{"formula": "amorphous Ga-Zn oxide (Ga:Zn = 1:5)", "case": "Zn atom (neighbours O at 1.86 and 1.92 Å; H at 1.67 and 2.10 Å; nearest metal Zn at 2.82 Å; 1.59 Å from the defect) at an O vacancy holding two H (charge 0; as two H on metals; the missing O was bonded to 1 Ga and 3 Zn; nearest metals Zn at 1.6 Å, Ga at 2.0 Å, Zn at 2.2 Å, Zn at 2.3 Å and Ga at 3.3 Å)", "xc": "HSE06 on r2SCAN geometries", "remark": "such values missed their lab check; a learned potential made the glass", "quadrupole coupling C_Q of ⁶⁷Zn [MHz]": 46.2, "field-gradient asymmetry η": 0.54}